Computed values

1. V8W3Al (R3m): DFT (r2SCAN) plasma frequency 2.97 eV, rms Fermi velocity 2.12 ×10⁵ m/s, resistivity times mean free path 14.5 ×10⁻¹⁶ Ω m², lowest plasma frequency 2.75 eV, highest plasma frequency 3.08 eV, resistivity times mean free path along best axis 13.9 ×10⁻¹⁶ Ω m²
2. Ni₂VB₄ (Immm, no. 71): DFT (r2SCAN) elastic constant (C44) 143 GPa, elastic constant (C55) 139 GPa, elastic constant (C66) 150 GPa
3. PuKCsBr₆ (P3̄1c, no. 163): hybrid DFT (HSE06) calculated least direct gap 2.28 eV
4. Pt₂Pd₂P (Ccc2, no. 37): DFT (r2SCAN) elastic constant (C44) 18.1 GPa, elastic constant (C55) 26.0 GPa, elastic constant (C66) 50.8 GPa
5. V₃Zr₃N (Fd3̄m, no. 227): DFT (r2SCAN) nearest neighbours (Zr–N) 2.28 Å, nearest neighbours (V–V) 2.60 Å
6. Ca2NiF6 (P42/mnm): r2SCAN+U electron density of states mass 20 m_e, effective density of conduction states at 300 K 2.2e+21 per cm³, distance to the next conduction band of its spin 0.00 eV, distance to the conduction bottom of the other spin 0.63 eV, hole mass 34 m_e, hole density of states mass 17 m_e
7. Rh₂ScSb₂ (Pmmn, no. 59): DFT (r2SCAN) reflectance (450 nm) 43 %, reflectance (550 nm) 46 %, reflectance (633 nm) 52 %, reflectance (650 nm) 52 %
8. RuBi4Cl2 (I4/m): r2SCAN+rVV10 distance to the next valence band 0.14 eV
9. C12H11Cl3N3Ru (P-1): r2SCAN+rVV10 electrons per atom (filled shells, Ru 4d) 6.5, band centre from the valence band top (filled shells, Ru 4d) -2.35 eV, electrons per atom (filled shells, C 2p) 2.6, band centre from the valence band top (filled shells, C 2p) -5.76 eV, electrons per atom (filled shells, N 2p) 3.4, band centre from the valence band top (filled shells, N 2p) -5.73 eV
10. C₄H₁₀CuN₂O₄ (C2/m, no. 12): r2SCAN+rVV10 net moment 0.00 μB/atom
11. AlY₄Ge₄ (C2/m, no. 12): DFT (r2SCAN) colour CIELAB (L*) 76, colour CIELAB (a*) -3, colour CIELAB (b*) 3, colour CIELAB (C*) 5
12. gadolinium hexaboride (Pm3̄m, no. 221): DFT (r2SCAN) energy of formation -0.49 eV/atom